First-principles data

formula; space group; method; result
rhombohedral Tm6ReO12; R-3, rhombohedral; r2SCAN shifted to the HSE06 gap; "no(589 nm) 2.07; nc(589 nm) 2.06"
LaCuGa; P-6m2; r2SCAN; "n(La 5d) per atom summed over filled states 2.1; occupied La 5d band center relative to the Fermi level -2.31 eV; n(La 4f) per atom summed over filled states 0.2; occupied La 4f band center relative to the Fermi level -1.42 eV; n(Cu 3d) per atom summed over filled states 9.7; occupied Cu 3d band center relative to the Fermi level -3.15 eV"
monoclinic C5H5BClNO2; P2_1/c, monoclinic; r2SCAN+rVV10 shifted to the HSE06 gap; "index of refraction along b at a wavelength of 589 nm 1.58; refractive index (589 nm, nearly ⊥ ab plane) 1.82; 589 nm refractive index along an indicatrix axis inclined at 10° to a 1.94"
monoclinic Y6Ge2Se3S; C2/m, monoclinic; r2SCAN; "ε2 at 0.5 eV excluding the intraband (Drude) term 5.7; ε2 at 0.75 eV excluding the intraband (Drude) term 3.0; ε2 at 1 eV excluding the intraband (Drude) term 2.3; ε2 at 1.25 eV excluding the intraband (Drude) term 3.7; ε2 at 1.5 eV excluding the intraband (Drude) term 5.8; ε2 at 2 eV excluding the intraband (Drude) term 8.0"
monoclinic K3In4Br8; C2/m, monoclinic; r2SCAN+rVV10; "mean Bader effective charge QB of K 0.84 e; mean Bader effective charge QB of In 0.82 e; mean Bader effective charge QB of Br -0.73 e"
tetragonal BaCaAl; I4mm, tetragonal; r2SCAN; "mean Bader effective charge QB of Ba 0.84 e; mean Bader effective charge QB of Ca 0.99 e; mean Bader effective charge QB of Al -1.83 e"
orthorhombic Fr2Li3GaO4; Ibam, orthorhombic; r2SCAN; effective mass of electrons 0.33 mₑ
orthorhombic Mo2SiP; Imm2, orthorhombic; r2SCAN; "volume-normalized absorption cross section of a small nanosphere in water (400–700 nm) 10 μm²/μm³; volume-normalized absorption cross section of a small nanosphere in water (700–1350 nm) 5.6 μm²/μm³"
rhombohedral Ag (silver); R-3m, rhombohedral; r2SCAN; worst-axis ρ0λ 9.19 ×10⁻¹⁶ Ω m²
orthorhombic BiInTe; Pnma, orthorhombic; r2SCAN+rVV10; ΔE(VB1–VB2) 0.12 eV
rhombohedral BaZrBi2; R-3m, rhombohedral; r2SCAN+rVV10; "ε2 at 0.5 eV excluding the intraband (Drude) term 6.5; ε2 at 0.75 eV excluding the intraband (Drude) term 23; ε2 at 1 eV excluding the intraband (Drude) term 24; ε2 at 1.25 eV excluding the intraband (Drude) term 20; ε2 at 1.5 eV excluding the intraband (Drude) term 16; ε2 at 2 eV excluding the intraband (Drude) term 9.4"
Gd3Mg3CuGa2; P-62m; r2SCAN; cell volume per atom 22.5 Å³ per atom
triclinic Tl2Te3O7; P-1, triclinic; r2SCAN; "C44 11.7 GPa; C55 11.7 GPa; C66 13.3 GPa; C14 6.2 GPa; C15 2.4 GPa; C16 0.9 GPa"
monoclinic UCl2F2; C2/m, monoclinic; r2SCAN+rVV10; magnetic moment 0.40 μB per atom
monoclinic FeNiAs; Pm, monoclinic; r2SCAN; C46 -1.8 GPa
triclinic C13H10BrF3N2O2; P-1, triclinic; r2SCAN; Eg (r2SCAN, no SOC) 2.82 eV